{"formula": "PtSiS3", "sg": "No. 12", "xc": "r²SCANh", "calculated electronic band gap [eV]": 2.52}
{"formula": "Sn4S5", "sg": "I4/m", "xc": "mBEEF", "average volume per atom [Å3/atom]": 24.7}
{"formula": "Be2RbF5", "sg": "No. 5", "case": "under +2.25% shear between [001] and [010]", "xc": "HISS", "calculated electronic band gap [eV]": 10.50}
{"formula": "ZrTi2O", "sg": "Imma", "xc": "DFT (PBEsol)", "remark": "doubtful: the cells may differ in a second way, such as a distortion that only some of them made, so their differences needn't come from the stated change", "K_0 [GPa]": 158}
{"formula": "SnAg2Ba", "sg": "No. 166", "xc": "MS-PBEl", "electronic density of states near the Fermi level (within about 0.2 eV) [states/eV per atom]": 0.316, "average Fermi velocity [10⁵ m/s]": 7.202}
{"formula": "Ge2Sc2S2Te3", "sg": "R3m", "xc": "r²SCAN+rVV10", "electron effective mass [m_e]": 0.74}
{"formula": "MoBa3O6", "sg": "No. 12", "xc": "PBE0+SOC", "calculated electronic band gap [eV]": 4.06}
{"formula": "ZnKCsSiTe4", "sg": "No. 23", "xc": "DFT (PBEsol)", "K_0 [GPa]": 19}
{"formula": "MoBa3S6", "sg": "No. 12", "xc": "r²SCAN50+SOC", "calculated electronic band gap [eV]": 2.63}
{"formula": "PdTi2N", "sg": "No. 166", "xc": "HSE12+SOC", "electronic density of states near the Fermi level (within about 0.2 eV) [states/eV per atom]": 0.344, "average Fermi velocity [10⁵ m/s]": 4.992}
{"formula": "MoNbTiSi6", "sg": "No. 3", "xc": "vdW-DF-cx", "electronic density of states near the Fermi level (within about 0.2 eV) [states/eV per atom]": 0.331}
{"formula": "Ti2Ba3S6", "sg": "No. 139", "xc": "DFT (PBEsol)", "average volume per atom [Å3/atom]": 24.6}